At the rev-vdW-DF2 level, the (010) surface of ZrTa2C3 in Pmmn (9.1 Å film) shows a calculated electronic band gap of 0.00 eV.